monoclinic InAl$_3$BiAs$_3$ (indium aluminum bismuth arsenide) [Pm]
functional: DFT (r2SCAN)
lowest ω$_{opt}$(Γ) (< 0 if imaginary): 41.99 cm^-1

TiSnPt2S7Te [Cm]
functional: DFT (r2SCAN)
heat of formation: -0.68 eV per atom

CrPb4 [Im-3m]
functional: hybrid DFT (HSE06)
remark: not the ground state
heat of formation: 0.24 eV per atom

AlGa5N3P3 [Cm]
functional: r²SCAN+D3(BJ)
mass per unit volume: 4.589 g/cm3
avg. NN distance r$_{NN}$: 2.047 angstrom
unit-cell edge length a: 6.066 angstrom
length of lattice vector b: 10.51 angstrom
lattice parameter c: 6.140 angstrom
β angle of the conventional unit cell: 109.2 degrees